Simulation summary

| Crystal | Space group | Case | Theory | Remark | Result |
|---|---|---|---|---|---|
| β-Si3N4 | P63/m | Ti on Si's site next to interstitial H, net spin 1 μB at charge -2 and 0 μB at charge -3, in a metastable form at charge -2 | DD-r2SCAN + one-dimensional multiphonon theory with HSE06 coupling | a lower electronic state was found; the pair isn't bound at some charges; the repulsion is overstated; such values missed their lab check badly, and real capture can be far faster | direct multiphonon capture cross-section at 300 K (electron capture at charge -2) 2e-20 cm² |
| o-hafnium dioxide | Pca2$_1$, orthorhombic | C$_{\mathrm{O}}$, O sublattice position coordinated by 4 Hf atoms, mean separation 2.18 Å, total spin magnetization 0 μB (charge state +6), 1 μB (charge state +5), metastable state of the +6 defect | HSE06 + one-dimensional multiphonon theory | it has rearranged away from the named sites; one charge is never the lowest (negative U); an unsure charge correction; a lower structure may be missing; the repulsion is overstated; such values missed their lab check badly, and real capture can be far faster | direct multiphonon capture cross-section at 300 K (hole capture at charge +5) 1.7e-22 cm²; direct multiphonon capture cross-section at 450 K (hole capture at charge +5) 2e-21 cm²; direct multiphonon capture coefficient at 300 K (hole capture at charge +5) 1.1e-15 cm³/s; activation energy of the capture cross-section near 300 K (hole capture at charge +5) 0.17 eV |